Calculated properties

| Compound | System | Functional | Remark | Result |
|---|---|---|---|---|
| added La atom in a-SnO₂ | net charge +3, mean of per-cell minimum-energy sites | r2SCAN | a learned potential made the glass | La Bader charge 2.24 e; N↑ − N↓ 0.0 Bohr magnetons |
| A-La₂O₃ | complex formed by hafnium at the lanthanum position and a lanthanum vacancy (Hf_La–V_La), 0 charge state, on the oxygen site with 4 lanthanum neighbors between 2.37 and 2.45 Å | r2SCAN | - | La Bader charge (one atom, 3.4 Å from the defect center) 2.07 e; Bader charge on a single O atom at 3.4 Å from the defect centre, the lower of 2 distinct values there -1.41 e; Bader charge on a single O atom at 3.4 Å from the defect centre, the higher of 2 distinct values there -1.34 e; average Bader charge of 2 O atoms 3.5 Å from the defect center -1.38 e; Bader charge on a single O atom at 3.9 Å from the defect centre, the lower of 2 distinct values there -1.39 e; Bader charge on a single O atom at 3.9 Å from the defect centre, the higher of 2 distinct values there -1.33 e |